Calculated properties

| crystal | space group | case | theory | remark | result |
|---|---|---|---|---|---|
| Ag₃AsSe₄ | I4̄2m | mobile holes (h⁺) | HSE06 + spin-orbit coupling | - | Seebeck coefficient at 600 K (doping 1e+18 per cm³) 608 μV/K; Seebeck coefficient at 600 K (doping 1e+19 per cm³) 454 μV/K; Seebeck coefficient at 600 K (doping 1e+20 per cm³) 267 μV/K; Seebeck coefficient at 600 K (doping 1e+21 per cm³) 129 μV/K |
| ZnS | P3m1 | mobile holes (h⁺) | HSE06 + spin-orbit coupling | - | Seebeck coefficient at 600 K (doping 1e+18 per cm³) 664 μV/K; Seebeck coefficient at 600 K (doping 1e+19 per cm³) 467 μV/K; Seebeck coefficient at 600 K (doping 1e+20 per cm³) 276 μV/K; Seebeck coefficient at 600 K (doping 1e+21 per cm³) 114 μV/K |
| NbNiB₂ | Pnma | electrons in the conduction band | r2SCAN + spin-orbit coupling | The undoped crystal's own electrons and holes change the coefficient by 10 μV/K or more up to 10²¹ per cm³ at 300 K, up to 10²¹ at 600 K and up to 10²¹ at 900 K, and the second set's often at heavier doping and lower temperature too. Those values hang on the overlap, and on giving electrons and holes the same relaxation time. r2SCAN can close a real gap | Seebeck coefficient at 600 K (doping 1e+18 per cm³) -3 μV/K; Seebeck coefficient at 600 K (doping 1e+19 per cm³) -3 μV/K; Seebeck coefficient at 600 K (doping 1e+20 per cm³) -4 μV/K; Seebeck coefficient at 600 K (doping 1e+21 per cm³) -8 μV/K |
| CuInS₂ | R3m | mobile holes (h⁺) | HSE06 + spin-orbit coupling | - | Seebeck coefficient at 600 K (doping 1e+18 per cm³) -31 μV/K; Seebeck coefficient at 600 K (doping 1e+19 per cm³) 11 μV/K; Seebeck coefficient at 600 K (doping 1e+20 per cm³) 190 μV/K; Seebeck coefficient at 600 K (doping 1e+21 per cm³) 88 μV/K |
| BaNbO₂N | P4mm | mobile holes (h⁺) | HSE06 + spin-orbit coupling | - | Seebeck coefficient at 600 K (doping 1e+18 per cm³) 843 μV/K; Seebeck coefficient at 600 K (doping 1e+19 per cm³) 644 μV/K; Seebeck coefficient at 600 K (doping 1e+20 per cm³) 447 μV/K; Seebeck coefficient at 600 K (doping 1e+21 per cm³) 255 μV/K |
| YAg₂ScO₄ | P3̄m1 | electrons in the conduction band | r2SCAN + spin-orbit coupling | - | Seebeck coefficient at 600 K (doping 1e+21 per cm³) -57 μV/K |
| tetradymite-type Sb₂Te₂Se | - | electrons in the conduction band | r2SCAN + spin-orbit coupling | The undoped crystal's own electrons and holes change the coefficient by 10 μV/K or more up to 10¹⁸ per cm³ at 300 K, up to 10¹⁹ at 600 K and up to 10¹⁹ at 900 K, and the second set's often at heavier doping and lower temperature too. Those values, of which some even have their sign reversed, hang on the gap, and on giving electrons and holes the same relaxation time. r2SCAN usually makes a gap too narrow. HSE06 gives these bands a gap of 0.03 eV | Seebeck coefficient at 600 K (doping 1e+18 per cm³) -59 μV/K |
| Ca₄BiSbS | I4mm | electrons in the conduction band | HSE06 + spin-orbit coupling | - | Seebeck coefficient at 600 K (doping 1e+18 per cm³) -507 μV/K; Seebeck coefficient at 600 K (doping 1e+19 per cm³) -315 μV/K; Seebeck coefficient at 600 K (doping 1e+20 per cm³) -160 μV/K; Seebeck coefficient at 600 K (doping 1e+21 per cm³) -74 μV/K |
| ordered In₀.₅Ga₂.₅As₂ | R3m | mobile holes (h⁺) | r2SCAN + spin-orbit coupling | The undoped crystal's own electrons and holes change the coefficient by 10 μV/K or more up to 10²⁰ per cm³ at 300 K, up to 10²⁰ at 600 K and up to 10²⁰ at 900 K, and the second set's often at heavier doping and lower temperature too. Those values, of which some even have their sign reversed, hang on the overlap, and on giving electrons and holes the same relaxation time. r2SCAN can close a real gap. HSE06 gives these bands no gap | Seebeck coefficient at 600 K (doping 1e+18 per cm³) -6 μV/K; Seebeck coefficient at 600 K (doping 1e+19 per cm³) -6 μV/K; Seebeck coefficient at 600 K (doping 1e+21 per cm³) -3 μV/K |
| WNiP₂ | P6₃/mmc | mobile holes (h⁺) | r2SCAN + spin-orbit coupling | The undoped crystal's own electrons and holes change the coefficient by 10 μV/K or more up to 10²¹ per cm³ at 300 K, up to 10²¹ at 600 K and up to 10²¹ at 900 K, and the second set's often at heavier doping and lower temperature too. Those values, of which some even have their sign reversed, hang on the overlap, and on giving electrons and holes the same relaxation time. r2SCAN can close a real gap. HSE06 gives these bands no gap | Seebeck coefficient at 600 K (doping 1e+20 per cm³) -5 μV/K; Seebeck coefficient at 600 K (doping 1e+21 per cm³) -5 μV/K |
| Ba₂Y₃Si₂O₈F₅ | Pba2 | electrons in the conduction band | r2SCAN + spin-orbit coupling | - | Seebeck coefficient at 600 K (doping 1e+21 per cm³) -9 μV/K |
| Y₃Rh₉Sn₃Si₂ | P6̄2m | electrons in the conduction band | HSE06 + spin-orbit coupling | - | Seebeck coefficient at 600 K (doping 1e+18 per cm³) -8 μV/K; Seebeck coefficient at 600 K (doping 1e+19 per cm³) -8 μV/K |
| CdSb₂O₆ | P3̄1m | mobile holes (h⁺) | HSE06 + spin-orbit coupling | - | Seebeck coefficient at 600 K (doping 1e+18 per cm³) 877 μV/K; Seebeck coefficient at 600 K (doping 1e+19 per cm³) 679 μV/K; Seebeck coefficient at 600 K (doping 1e+20 per cm³) 480 μV/K; Seebeck coefficient at 600 K (doping 1e+21 per cm³) 282 μV/K |
| Cu₃Ta₇O₁₉ | P6₃/m | mobile holes (h⁺) | HSE06 | - | Seebeck coefficient at 600 K (doping 1e+18 per cm³) 751 μV/K; Seebeck coefficient at 600 K (doping 1e+19 per cm³) 553 μV/K; Seebeck coefficient at 600 K (doping 1e+20 per cm³) 356 μV/K; Seebeck coefficient at 600 K (doping 1e+21 per cm³) 164 μV/K |
| Sr₂AuP | P2₁/m | mobile holes (h⁺) | HSE06 + spin-orbit coupling | - | Seebeck coefficient at 600 K (doping 1e+18 per cm³) 688 μV/K; Seebeck coefficient at 600 K (doping 1e+19 per cm³) 491 μV/K; Seebeck coefficient at 600 K (doping 1e+20 per cm³) 299 μV/K; Seebeck coefficient at 600 K (doping 1e+21 per cm³) 137 μV/K |
| KTl | P6₃/mmc | electrons in the conduction band | r2SCAN + spin-orbit coupling | The undoped crystal's own electrons and holes change the coefficient by 10 μV/K or more up to 10¹⁹ per cm³ at 300 K, up to 10²⁰ at 600 K and up to 10²⁰ at 900 K, and the second set's often at heavier doping and lower temperature too. Those values, of which some even have their sign reversed, hang on the overlap, and on giving electrons and holes the same relaxation time. r2SCAN can close a real gap | Seebeck coefficient at 600 K (doping 1e+19 per cm³) -1 μV/K |
| 8H-SiC | P6₃mc | mobile holes (h⁺) | HSE06 + spin-orbit coupling | - | Seebeck coefficient at 600 K (doping 1e+18 per cm³) 692 μV/K; Seebeck coefficient at 600 K (doping 1e+19 per cm³) 494 μV/K; Seebeck coefficient at 600 K (doping 1e+20 per cm³) 298 μV/K; Seebeck coefficient at 600 K (doping 1e+21 per cm³) 127 μV/K |
| Ge4As2Te7 | R-3m | holes | r2SCAN + spin-orbit coupling | The undoped crystal's own electrons and holes change the coefficient by 10 μV/K or more up to 10¹⁸ per cm³ at 300 K, up to 10¹⁹ at 600 K and up to 10²⁰ at 900 K, and the second set's often at heavier doping and lower temperature too. Those values hang on the gap, and on giving electrons and holes the same relaxation time. r2SCAN can close a real gap | Seebeck coefficient at 600 K (doping 1e+18 per cm³) 90 μV/K; Seebeck coefficient at 600 K (doping 1e+19 per cm³) 136 μV/K; Seebeck coefficient at 600 K (doping 1e+20 per cm³) 180 μV/K |
| Ca2B2O5 | P212121 | holes | r2SCAN + spin-orbit coupling | The holes are so heavy that they may hop rather than move in bands, which the calculation assumes | Seebeck coefficient at 600 K (doping 1e+18 per cm³) 778 μV/K; Seebeck coefficient at 600 K (doping 1e+19 per cm³) 580 μV/K; Seebeck coefficient at 600 K (doping 1e+20 per cm³) 381 μV/K; Seebeck coefficient at 600 K (doping 1e+21 per cm³) 182 μV/K |
| TlBe₂F₅ | C2/c | electrons in the conduction band | HSE06 + spin-orbit coupling | - | Seebeck coefficient at 600 K (doping 1e+21 per cm³) -47 μV/K |
| PrCuO₂ | R3̄m | mobile holes (h⁺) | HSE06 | - | Seebeck coefficient at 600 K (doping 1e+18 per cm³) 826 μV/K; Seebeck coefficient at 600 K (doping 1e+19 per cm³) 628 μV/K; Seebeck coefficient at 600 K (doping 1e+20 per cm³) 430 μV/K; Seebeck coefficient at 600 K (doping 1e+21 per cm³) 232 μV/K |
| ordered BiSbTe₁.₅Se₁.₅ | R3m | mobile holes (h⁺) | r2SCAN + spin-orbit coupling | The undoped crystal's own electrons and holes change the coefficient by 10 μV/K or more up to 10¹⁹ per cm³ at 300 K, up to 10²⁰ at 600 K and up to 10²⁰ at 900 K, and the second set's often at heavier doping and lower temperature too. Those values hang on the gap, and on giving electrons and holes the same relaxation time. r2SCAN usually makes a gap too narrow. HSE06 gives these bands a gap of 0.06 eV | Seebeck coefficient at 600 K (doping 1e+18 per cm³) 60 μV/K; Seebeck coefficient at 600 K (doping 1e+19 per cm³) 123 μV/K; Seebeck coefficient at 600 K (doping 1e+21 per cm³) 60 μV/K |
| CuBe₂GaS₄ | I4̄2m | electrons in the conduction band | HSE06 + spin-orbit coupling | - | Seebeck coefficient at 600 K (doping 1e+18 per cm³) -620 μV/K; Seebeck coefficient at 600 K (doping 1e+19 per cm³) -422 μV/K; Seebeck coefficient at 600 K (doping 1e+20 per cm³) -233 μV/K; Seebeck coefficient at 600 K (doping 1e+21 per cm³) -86 μV/K |
| BiScTe₃ | R3m | electrons in the conduction band | r2SCAN + spin-orbit coupling | The undoped crystal's own electrons and holes change the coefficient by 10 μV/K or more up to 10¹⁹ per cm³ at 300 K, up to 10¹⁹ at 600 K and up to 10²⁰ at 900 K, and the second set's often at heavier doping and lower temperature too. Those values, of which some even have their sign reversed, hang on the gap, and on giving electrons and holes the same relaxation time. r2SCAN usually makes a gap too narrow. HSE06 gives these bands a gap of 0.02 eV | Seebeck coefficient at 600 K (doping 1e+18 per cm³) 6 μV/K |